Computed values

We ran r²SCAN on interstitial P in alpha-quartz SiO2 (space group P3221) (remark: the spin is unsure; a lower state may be missing) and found that its number of unpaired electrons in the +3 charge state is 0.0, its number of unpaired electrons in the +2 charge state is 1, its number of unpaired electrons in the +1 charge state is 0.0, its number of unpaired electrons in the 0 charge state is 1, its number of unpaired electrons in the -1 charge state is 0.0 and its number of unpaired electrons in the -3 charge state is 0.0.
When AlH$_{2}$(Me-amd) adsorbed on Al/Rh-terminated RhAl(110) (Me-amd: N,N'-dimethylacetamidinate) is calculated with rev-vdW-DF2, the shortest Al–Rh bond length between adsorbate and surface is 2.47 Å, the shortest bond from adsorbate Al to surface Al is 2.98 Å, the shortest H–Rh bond length between adsorbate and surface is 1.65 Å, the internal Al-N bond length of the adsorbate is 1.92 Å, the length of the longest C-N bond within the adsorbed species is 1.45 Å and the internal Al-C bond length of the adsorbate is 2.34 Å.
We ran PBEsol on r²SCAN+rVV10 geometries on the 16-formula-unit anatase TiO$_{2}$ cell containing 2 Nd_Ti and 1 oxygen vacancy (V_O) (lowest-energy config. found, stress σ = 0, s.g. P1, ideal anatase axes a ≤ b) (remark: not checked against measurements) and found that its average a-axis dynamical effective charge of neodymium is 3.82 e, its average Born effective charge of Nd along the b axis is 4.32 e, its average dynamical effective charge of neodymium in the c direction is 4.67 e, its average a-axis dynamical effective charge of titanium is 5.82 e, its average Born effective charge of Ti along the b axis is 6.14 e and its average dynamical effective charge of titanium in the c direction is 5.23 e.
We ran r²SCAN on wurtzite AlN with 8.33% B on the cation sublattice, the B atoms occupying only every other basal plane (σ = 0, Al$_{44}$B$_{4}$N$_{48}$ supercell, monodomain) (remark: not checked against measurements) and found that its piezoelectric stress constant e33 is 1.41 C/m2, its piezoelectric stress constant e31 is -0.52 C/m2, its piezoelectric stress constant e15 is -0.17 C/m2 and its effective e$_{31}$ of a clamped film is -0.91 C/m2.
When LiPtGa$_{2}$ (space group Fm$\bar{3}$m) (DFT-r2SCAN optimised crystal structure) is calculated with r²SCAN + Boltzmann transport with a constant relaxation time (remark: this method missed its lab check on Hall coefficients for a constant mean free path), the weak-field ordinary Hall coefficient at 295 K is 1.40 ×10⁻¹⁰ m³/C.
We ran RPBE//r²SCAN+rVV10 on the reaction Al(PMe3)* + PMe3(g) → Al(PMe3)2* at a top Al atom (originally bonded to 3 F and 3 O) on fluorinated (0001)-oriented alpha-phase Al$_{2}$O$_{3}$, fluorine areal density 10.2×10¹⁴ cm⁻² (rebuilt surface geometry, in-plane cell area 1.37 nm²) (remark: not checked against measurements; a state may be metastable; the starting site has a lower form; the surface has many rebuilt forms, and lower ones may exist) and found that its ligand uptake energy (negative = exothermic) is 0.75 eV.
When a free-standing (10-10) film of 6 cation layers cut from wurtzite (P63mc) GaN (2×1 cell, with 2 HCl taken up on each face per 33 Å² cell) is calculated with one-shot HSE06 on r²SCAN+rVV10 orbitals and geometries (remark: not checked against measurements), the γ$_{surf}$ (mean of both faces, relative to the crystal and free HCl at 0 K) is -0.89 J/m², the excess energy over bulk wurtzite (space group P63mc) and isolated HCl at 0 K is -153.0 meV per cation and the energy of adsorption on the initially bare film, per HCl (negative when energetically favoured) is -2.765 eV.
We ran ωB97M-V//PBE0-D3(BJ) on the gas-phase reaction Pd(hfac)2 + HF → PdF(hfac) + Hhfac (hfac: hexafluoroacetylacetonato) (remark: not checked against measurements) and found that its molar enthalpy of reaction, Δ_rH_m, at 298 K is 169.5 kJ/mol, its reaction Gibbs free energy at 298 K and 1 bar is 145 kJ/mol, its reaction Gibbs free energy at 500 K and 1 bar is 127 kJ/mol and its reaction Gibbs free energy at 700 K and 1 bar is 110 kJ/mol.
When a Ga atom (bonded to 4 O; 2.43 Å from the defect) at interstitial H (charge +1; as a hydroxyl; nearest metals Zn at 2.4 Å, Ga at 2.4 Å, In at 2.7 Å, Zn at 3.1 Å and In at 3.1 Å) in amorphous indium gallium zinc oxide with an atomic ratio of In:Ga:Zn = 1:3:2 is calculated with LAK on r²SCAN geometries (remark: such values missed their lab check; a learned potential made the glass), the gallium-71 quadrupolar coupling C_Q is -15.6 MHz.
We ran RPBE//r²SCAN+rVV10 on the reaction InCl(g) → InCl* (adsorption of a growth species) on H-terminated InP(001)-(2×2) (one H on each dimer, 1.39 nm² cell) (remark: not checked against measurements) and found that its adsorption energy (negative if bound) is -0.26 eV.
We ran PW6B95-D3(BJ)//ωB97X-D3(BJ) on the gas-phase oxidative addition Mo(CH2CHCH2)Cp(CO) + HCl → MoH(CH2CHCH2)CpCl(CO) (remark: the same calculation in ωB97M-V missed its lab check on transition metals' reaction enthalpies; a species has a lower, rearranged form) and found that its H(products) − H(reactants) at 298 K is -121.6 kJ/mol.
When the reaction PH3 → PH2* + H* on amorphous HfO2 with 6.7 OH per nm² (1.19 nm² cell) is calculated with r²SCAN+rVV10 (remark: not checked against measurements; one patch of a glass that a learned potential made; other bonds change too), the ΔE, separated reactants → adsorbed products is 1.16 eV.
When aniline adsorbed on bare WC(0001), ending in W (in-plane cell area 0.88 nm²) is calculated with transition-state theory on optB88-vdW//r²SCAN+rVV10 (remark: not checked against measurements), the Arrhenius activation energy of molecular desorption at 250 °C is 2.91 eV, the base-10 logarithm of the rate constant for desorption of the intact molecule in s⁻¹ at 150 °C is -15.3, the base-10 logarithm of the rate constant for desorption of the intact molecule in s⁻¹ at 250 °C is -8.6, the base-10 logarithm of the rate constant for desorption of the intact molecule in s⁻¹ at 350 °C is -4.2 and the base-10 logarithm of the rate constant for desorption of the intact molecule in s⁻¹ at 450 °C is -0.9.
When the intermediate in the aqueous cleavage of the B-O bond of [B(OH)3-OH]⁻ by HF (3 further explicit waters, etchant at 1 mol/L, dissociative path; at this point: with the bond broken and nothing in its place) is calculated with B3LYP-D4/C-PCM, the B–O distance to the leaving group is 3.584 Å.
We ran r²SCAN on an O atom (bonded to 1 In and 2 Zn; 3.26 Å from the defect) at an O vacancy (charge 0; the missing O was bonded to 1 In and 3 Zn; nearest metals Zn at 1.6 Å, Zn at 1.8 Å, In at 1.9 Å, Zn at 2.5 Å and Ga at 3.3 Å) in amorphous InGaZnO$_{4}$ (remark: not checked against measurements; a learned potential made the glass; with the core hole its sign may differ) and found that its initial-state ΔBE(O 1s) vs. the O mean in the defect-free film is -0.62 eV and its initial-state O 1s core-level binding energy shift relative to the same atom in the defect-free structure is 0.08 eV.
When the gas-phase dissociative ionization e⁻ + GaMe(PH3) → Ga(PH3) + CH3⁺ + 2 e⁻ is calculated with B2GP-PLYP-D3(BJ)//ωB97X-D3(BJ) (remark: not checked against measurements), the E$_{th}$ (thermochemical, 0 K) is 12.30 eV.
We ran harmonic transition-state theory on optB88-vdW//rev-vdW-DF2 on the reaction HI* + O* → OH* + I* on Si-terminated CoSi$_{2}$(111) (remark: the same calculation in rev-vdW-DF2 missed its lab check on barriers) and found that its base-10 logarithm of the per-site forward rate constant in s⁻¹ at 200 °C and unit coverages is 12.4, its base-10 logarithm of the per-site forward rate constant in s⁻¹ at 300 °C and unit coverages is 12.5, its base-10 logarithm of the per-site forward rate constant in s⁻¹ at 400 °C and unit coverages is 12.6 and its log10 of the reverse rate constant in s⁻¹ at 300 °C, per site at unit coverages is -0.5.
When dissociation of adsorbed N(CH$_{3}$)$_{2}$ into CH$_{3}$NCH$_{2}$* and H* on Si-terminated TaSi$_{2}$(10$\bar{1}$2) is calculated with harmonic transition-state theory on rev-vdW-DF2 (remark: this method missed its lab check on barriers), the log10 k$_{fwd}$ (s⁻¹) at 200 °C is -0.4, the log10 k$_{fwd}$ (s⁻¹) at 300 °C is 2.1, the log10 k$_{fwd}$ (s⁻¹) at 400 °C is 3.9 and the log10 of the reverse rate constant in s⁻¹ at 300 °C, per site at unit coverages is 3.1.
When the reaction N-H* + Ru(PhEt)(Et-chd) → N-Ru(Et-chd)(PhEt·H)* (Ru(PhEt)(Et-chd) = (1-ethyl-1,4-cyclohexadiene)(ethylbenzene)ruthenium) at a full inhibitor layer of butanal (bound by butanal → C4H8O*; 0.9 per nm²) on amorphous Si$_{3}$N$_{4}$ with 4.3 NH$_{2}$ and 4.3 NH per 100 Å² of surface (in-plane cell area 1.16 nm²) is calculated with r²SCAN+rVV10 (remark: not checked against measurements; its edge-sharing tetrahedra may be unusually reactive; one patch of a glass that a learned potential made; the slab has a lower form), the ΔE, separated reactants → adsorbed products is 0.26 eV.
When a Ga atom (neighbours O at 1.81, 1.81, 1.85 and 1.91 Å; nearest metal Ga at 2.96 Å; 4.61 Å from the defect) at an O vacancy (charge +1; the missing O was bonded to 1 Ga and 2 Zn; nearest metals Ga at 1.6 Å, Zn at 1.6 Å, Zn at 2.5 Å, Ga at 3.3 Å and Ga at 3.3 Å) in amorphous Ga-Zn oxide (Ga:Zn = 1:1) is calculated with HSE06 on r²SCAN geometries (remark: not checked against measurements; a learned potential made the glass; this method's Ga and In couplings were 30 to 70% too small in two measured radicals; the isotropic part lacks core polarization; this form is never the stable one in HSE06), the isotropic ⁶⁹Ga hyperfine interaction A$_{iso}$ is 50.0 MHz, the smallest-magnitude principal value of the ⁶⁹Ga hyperfine tensor is 45.7 MHz, the ⁶⁹Ga hyperfine principal value (intermediate in magnitude) is 46.1 MHz and the largest-magnitude principal value of the ⁶⁹Ga hyperfine tensor is 58.1 MHz.
We ran r²SCAN on the fcc Cu(111) / D513 Pd2Al3(11-20) junction (listed from the bottom up, matched at 20:3 surface cells, strained by up to 1.1%, each crystal's close-packed rows turned from the last one's by 13°) (remark: an idealized interface) and found that its interlayer distance, lower Cu to upper Pd$_{2}$Al$_{3}$ is 2.20 Å, its closest Cu–Al contact across the lower Cu/upper Pd$_{2}$Al$_{3}$ interface is 2.40 Å and its closest Cu–Pd contact across the lower Cu/upper Pd$_{2}$Al$_{3}$ interface is 2.52 Å.
When gaseous BCl3(SMe2) (name: trichloro(dimethyl sulfide)boron) is calculated with ωB97M-V//ωB97X-D3(BJ), the energy of the optimised cation (weakly bound fragments) relative to the cation at the neutral geometry is -1.39 eV.
We ran r²SCAN+rVV10 on a rhombohedral-stacked MoS$_{2}$ bilayer in the AbA BcB configuration (8 GPa out-of-plane compression, bottom-to-top site notation, anions capitalized) (remark: not checked against measurements) and found that its electron transfer from the bottom layer to the top layer is 5.51 ×10¹² cm⁻².
When the initial uptake of tricarbonyl(trimethylenemethane)ruthenium after the inhibitor 3-hexyne (100 Pa; a layer with a one-molecule gap in each cell wherever it stays) on clean Ru(0001) compared with amorphous Al$_{2}$O$_{3}$ with an OH density of 7.2 nm⁻² (precursor pressure of 10 Pa) is calculated with transition-state theory on optB88-vdW//r²SCAN+rVV10 (no better than guessing on published processes) (remark: r2SCAN+rVV10 missed its lab check on sticking probabilities; first steps on ideal surfaces, not a film's selectivity; one patch of a glass that a learned potential made; the limits are for a further step that takes 1 s or no time; the slab has a lower form; this approach missed its lab check on selectivity; uptake on Ru(0001) is rough), the lower limit of log_10[R$_{uptake}$(Ru(0001))/R$_{uptake}$(Al$_{2}$O$_{3}$)] at 150 °C is -8.5, the lower limit of log_10[R$_{uptake}$(Ru(0001))/R$_{uptake}$(Al$_{2}$O$_{3}$)] at 250 °C is -6.8, the lower limit of log_10[R$_{uptake}$(Ru(0001))/R$_{uptake}$(Al$_{2}$O$_{3}$)] at 350 °C is -5.6, the upper end of the range of log10(rate on Ru(0001) / rate on Al$_{2}$O$_{3}$) for uptake at 150 °C is -5.2, the upper end of the range of log10(rate on Ru(0001) / rate on Al$_{2}$O$_{3}$) for uptake at 250 °C is -4.1 and the upper end of the range of log10(rate on Ru(0001) / rate on Al$_{2}$O$_{3}$) for uptake at 350 °C is -2.4.
We ran scalar-relativistic PBE0 on an isolated Ca⁰–Pd⁰ atom pair (state: lowest found, energy reference: free atoms) (remark: not checked against measurements) and found that its interaction potential at an internuclear distance of 0.25 Å is 9567.4 eV, its interaction potential at an internuclear distance of 0.3 Å is 6384.5 eV, its interaction potential at an internuclear distance of 0.35 Å is 4308.8 eV, its interaction potential at an internuclear distance of 0.4 Å is 3007.0 eV, its interaction potential at an internuclear distance of 0.45 Å is 2169.3 eV and its interaction potential at an internuclear distance of 0.5 Å is 1604.2 eV.
When the elementary step CH$_{3}$C(CH$_{2}$)CHC(CH$_{3}$)CH$_{2}$O* + * → CH$_{3}$C(CH)CHC(CH$_{3}$)CH$_{2}$O* + H* on Ru(10$\bar{1}$1) is calculated with RPBE//rev-vdW-DF2 (remark: not checked against measurements), the energy of reaction with all species adsorbed separately is -0.45 eV.
When interstitial F in a stack of amorphous HfO2 between TiN(001) electrodes with 5.2 more O per nm² (8.8 Å from the electrode's outer plane at interface 1, in the amorphous HfO2, 8.6×10¹³ per cm²) is calculated with HSE06 (remark: one site in one model; only one void was searched; not checked against measurements), the ΔE$_{f}$ at the gate-electrode Fermi level, F$_{2}$ molecules as reference is -3.06 eV.
When gaseous SnCl3(OH) (name: trichloro(hydroxo)tin) is calculated with binary-encounter-Bethe (BEB) theory on Hartree-Fock orbitals with an ωB97M-V threshold (remark: not checked against measurements), the total ionisation cross section σ$_{ion}$ for 200 eV electrons is 10.2 Å², the total ionisation cross section σ$_{ion}$ for 500 eV electrons is 5.93 Å² and the total ionisation cross section σ$_{ion}$ for 1000 eV electrons is 3.58 Å².
When the removal of one fluorine atom from an isolated SiF$_{3}$Br molecule to leave SiF$_{2}$Br is calculated with ωB97M-V//ωB97X-D3(BJ) (remark: not checked against measurements), the bond dissociation energy (BDE) at 0 K is 6.83 eV.
When V_O–S complex near the a-HfO$_{2}$/a-InGaZn$_{4}$O$_{7}$ interface (0.6 Å from interface 1 on the amorphous InGaZn$_{4}$O$_{7}$ side) is calculated with HISS (remark: one site in one model; the glass itself may hold the carrier; includes a wider rearrangement of the stack; the same calculation in HSE06 missed its lab check), the (+4/0) charge transition level above the VBM of amorphous InGaZn$_{4}$O$_{7}$ is 2.55 eV and the (+2/0) charge transition level above the VBM of amorphous InGaZn$_{4}$O$_{7}$ is 2.54 eV.
We ran r²SCAN+rVV10//rev-vdW-DF2 on adsorbed AlH$_{2}$ on Cu(111) (remark: the same calculation in rev-vdW-DF2 missed its lab check; some starts fell apart, so it may be short-lived) and found that its formation energy relative to Al(s) and H$_{2}$(g) is -0.42 eV.
When hydrogen interstitial defect in amorphous In-Ga-Zn oxide of metal composition In:Ga:Zn = 3:1:1 (168-atom supercell, sample 1, E$_{F}$ at the CBM, referenced to ½H$_{2}$) is calculated with HSE06 (remark: a learned potential made the glass; the activation energy is too high, to judge by measurements), the sum of the lowest formation energy and the long-range migration barrier, charge +1 is 0.02 eV.